Calculated properties

At the AM05 level, CsRbSrH4 [Cmcm, orthorhombic] shows a ΔEf of -0.42 eV/atom.
According to PBEsol, Mo3TaC2N2 [R-3m] has a ΔEf of -0.30 eV/atom.
At the PET-OMAD-S (machine-learned potential) level, La2Pd2Au3 [C2/m, monoclinic] shows a ΔEf of -0.76 eV/atom.
At the rSCAN level, Pb3SnS3Se [R3m, rhombohedral] shows a ΔEf of -0.61 eV/atom.
At the r2SCAN+D3(BJ)-ATM level, C6Cl2N2S4 [P2_1/c, monoclinic] (remark: doubtful: it includes the strain energy of another functional's geometry) shows a ΔEf of 0.10 eV/atom.
At the PBEsol level, MgAl2S4 [R-3m, rhombohedral] (remark: doubtful: it includes the strain energy of another functional's geometry) shows a ΔEf of -1.19 eV/atom.
According to HSE06, VZnCd2Sn3 [C2/m, monoclinic] (remark: not the ground state; doubtful: it includes the strain energy of another functional's geometry) has a ΔEf of 0.16 eV/atom.
According to r²SCAN, K2TiBr6 [I4/m, tetragonal] has a ΔEf of -1.80 eV/atom. Measurements on K2TiBr6 (phase not stated) find a formation enthalpy of -1493 kJ/mol.
At the WC level, Ta5Sb [Cmmm] (remark: doubtful: it includes the strain energy of another functional's geometry) shows a ΔEf of -0.04 eV/atom.
According to HSE06, KCu2AsO4 [I222, orthorhombic] has a ΔEf of -1.16 eV/atom.
At the r²SCAN level, K2Ca2SbBi [P4mm, tetragonal] shows a ΔEf of -0.93 eV/atom.
At the PET-OMAD-S+D3(BJ) (machine-learned potential) level, La2SnBr2 [R-3m] shows a ΔEf of -1.45 eV/atom.
At the HSE06 level, MgLu2SiO6 [R-3, rhombohedral] (remark: doubtful: it includes the strain energy of another functional's geometry) shows a ΔEf of -3.26 eV/atom.
According to rVV10, C5H13Cl3N2Cd [P2_1, monoclinic] has a ΔEf of -0.41 eV/atom.
At the PET-OMat-S (machine-learned potential) level, Au2CdZn [P4/mmm, tetragonal] (P4/mmm starting geometry) shows a ΔEf of -0.21 eV/atom.
At the TM level, Hf3TaMn4 [P4/mmm, tetragonal] (remark: doubtful: it includes the strain energy of another functional's geometry) shows a ΔEf of -0.19 eV/atom.
At the r2SCAN-L level, Sr2Ir [C2/m, monoclinic] shows a ΔEf of -0.21 eV/atom.
At the LDA level, Hf4TiMo [Amm2, orthorhombic] (remark: doubtful: it includes the strain energy of another functional's geometry) shows a ΔEf of 0.05 eV/atom.
According to SevenNet-0 (machine-learned potential), Sr4Al5Sn [Amm2, orthorhombic] has a ΔEf of -0.29 eV/atom.
At the LDA level, MgCdY6Si4 [P4/mmm] (remark: doubtful: it includes the strain energy of another functional's geometry) shows a ΔEf of -0.46 eV/atom.
At the vdW-DF-cx level, LaIr2In9 [P6/mmm] (remark: doubtful: it includes the strain energy of another functional's geometry) shows a ΔEf of -0.13 eV/atom.
According to PBEsol, BaNiPdP4 [I-4m2, tetragonal] has a ΔEf of -0.73 eV/atom.
According to r²SCAN, Hf8Ru3Pd [P4/mmm, tetragonal] has a ΔEf of -0.50 eV/atom.
At the LDA level, NaAuSe [Cmcm] (remark: doubtful: it relaxed to a cell whose proportions differ from the given one's by over 8%) shows a ΔEf of -0.54 eV/atom.
According to PBEsol, SmPtGe [Cmcm, orthorhombic] has a ΔEf of -0.98 eV/atom.
At the PET-OMat-S (machine-learned potential) level, Sr2CuNi3P4 [P-4m2, tetragonal] shows a ΔEf of -0.72 eV/atom.
At the vdW-DF-C09 level, AuAlS2 [R3m] (remark: doubtful: it includes the strain energy of another functional's geometry) shows a ΔEf of -0.70 eV/atom.
At the vdW-DF-C09 level, Pb2TiRuO6 [P4/mmm, tetragonal] (remark: doubtful: it includes the strain energy of another functional's geometry) shows a ΔEf of -1.90 eV/atom.
At the r2SCAN+rVV10 level, Mn4CoPtNi4 [P4/m, tetragonal] (remark: not the ground state; doubtful: it relaxed to a cell whose proportions differ from the given one's by over 8%) shows a ΔEf of -0.29 eV/atom.
According to MACE-MPA-0 (machine-learned potential), Sc4AsTe2Se [I4/mmm, tetragonal] has a ΔEf of -1.29 eV/atom.
At the MS1 level, VSn2S6 [R-3] (remark: doubtful: it includes the strain energy of another functional's geometry) shows a ΔEf of -0.46 eV/atom.
According to LDA, C6H8N2 [P21/c] (remark: doubtful: it includes the strain energy of another functional's geometry) has a ΔEf of -0.12 eV/atom.